DFT results

| formula | symmetry | system | theory | remark | result |
|---|---|---|---|---|---|
| intermetallic YZrPd6 | P4/mmm | - | r2SCAN | - | bulk modulus 159 GPa |
| ZnCu2SiTe2S2(101) slab | Fmm2 | - | r²SCAN+rVV10 | - | surface energy 0.54 J/m² |
| Fe2La2P2N | C2/m | - | r2SCAN | - | net magnetic moment 0.00 μB per atom |
| hafnium zirconium oxide (Hf7ZrO16) | P1 | - | HSE06 | - | calculated band gap with spin-orbit coupling 5.88 eV |
| silver cadmium tin telluride (Ag2CdSnTe4) | I-4 | (123) slab | r²SCAN+rVV10 | may be polar | surface energy 0.46 J/m² |
| barium strontium zirconium oxide (Ba24Sr11ZrO36) | Pmmm | (100) slab | r2SCAN | - | surface energy 0.41 J/m² |
| intermetallic ScCoNiSn(221) slab | F-43m | - | r2SCAN | - | surface energy 1.79 J/m² |
| tungsten boride (WB4) | P6_3/mmc | (10-10) slab | r²SCAN+rVV10 | - | work function 5.45 eV |
| Cu3O5B(10-1) slab | P2_1/c | - | r2SCAN | - | adsorption energy of H by r2SCAN -2.42 eV; adsorption energy of CH3 by r2SCAN -0.98 eV; adsorption energy of H less that of CH3 by r2SCAN -1.44 eV |
| W2Mn3Ni3Li4O16 | Cm | - | r²SCAN+U | - | net magnetic moment 0.04 μB per atom |
| thallium nickel sulfide (TlNi3S3) | R-3 | - | r2SCAN | - | volume 18.7 Å³ per atom |
| intermetallic Sc6Co2Al | Immm | - | r2SCAN | - | volume 19.6 Å³ per atom |